F-terminated amorphous SiO$_{2}$ (4.1 F nm⁻²), Cl atom (bonded to Zr; one of 4 alike) of intact adsorbed ZrCl4, coverage = 0.69/nm2 | r²SCAN ΔSCF on r²SCAN+rVV10 geometries (remark: its lab check passed, but had no case like this; one small patch, and a learned potential made the glass; the surface is metastable, as it has a lower form) | Cl 2p3/2 binding energy (referenced to the vacuum level of the adsorbate-free surface, calibrated to one measured line) 205.23 eV